Simulation summary

Task: estimate the r2SCAN meta-GGA result for the B-C pair (interstitial B and interstitial C) in molybdenum (Im-3m, cubic) (separated by 3.67 Å, 1 host atom adjacent to both, 6 Mo around B, 6 Mo around C, 108-site supercell) (remark: not checked against measurements; the interaction reaches far, so further shells and periodic images may matter).
Answer: Eb (positive if bound) 0.339 eV

Q: What does r2SCAN+rVV10 give for Re adatom on free-standing 1L 1H-WSe2 with a WSe6 nanopore (one W and all six Se bonded to it absent) (remark: this method missed its lab check; the empty opening is metastable)?
A: The −ΔE_ads at the most stable site, relative to the free atom is 7.73 eV, the E_f at the lowest-energy site (μ_Re = bulk Re) is 0.23 eV and the most favorable site energy, adatom on the perfect sheet as reference is -6.91 eV.

Q: What does RPBE on rescaled r2SCAN geometries give for the Ti-S pair (Ti on Ru's site and S on Ru's site) in ruthenium (P6_3/mmc, hexagonal) (96-site supercell, pair separation 2.60 Å, lattice-site separation 2.71 Å, 2 common host neighbors) (remark: the same calculation in r2SCAN missed its lab check on indium's pairs in Cu and Ag)?
A: The Eb (positive if bound) is 0.179 eV.

Q: What does rev-vdW-DF2 on r2SCAN+rVV10 geometries give for one Br atom on suspended graphene containing a double vacancy with its 4 rim C atoms replaced by N (remark: barely checked against measurements)?
A: The energy required to remove the atom from its most stable site to the free-atom state is 0.83 eV, the relative energy at the most stable site, ½ Br2 reference is 0.41 eV and the lowest-energy-site energy relative to adsorption on the pristine layer is 0.04 eV.

Q: What does PBEsol on rescaled r2SCAN geometries give for the Rh-F pair (Rh on Cu's site and F on Cu's site) in Cu (Fm-3m) (108-site supercell) (remark: the same calculation in r2SCAN missed its lab check on indium's pairs in Cu and Ag)?
A: The Eb of the most stable configuration found (Eb > 0 for attraction) is 0.013 eV.

Task: estimate the RPBE on r2SCAN+rVV10 geometries result for single Ta atom on suspended single-layer 1T-SnS2 with one V_S in the top face (remark: the same calculation in r2SCAN+rVV10 missed its lab check; may not be converged; at its deepest site the atom has taken the place of one Sn, which it pushed off).
Answer: −ΔE_ads at the most stable site, relative to the free atom 8.51 eV and most favorable site energy, adatom on the perfect sheet as reference -1.93 eV

Task: estimate the r2SCAN+rVV10 result for one Zn atom on free-standing monolayer 1H-WSe2 with a vacancy of one W and all its six Se neighbours (remark: this method missed its lab check; the empty opening is metastable).
Answer: −ΔE_ads at the most stable site, relative to the free atom 3.52 eV, E_f at the lowest-energy site (μ_Zn = bulk Zn) -1.84 eV and most favorable site energy, adatom on the perfect sheet as reference -3.34 eV

Q: What does PBEsol on rescaled r2SCAN geometries give for the Ti-C pair (Ti on Co's site and interstitial C) in cobalt (Fm-3m, cubic) (3.92 Å pair in a 108-site cell, 1 host atom common to both first shells, C–Co coordination number 6) (remark: not checked against measurements)?
A: The Eb (positive if bound) is -0.040 eV.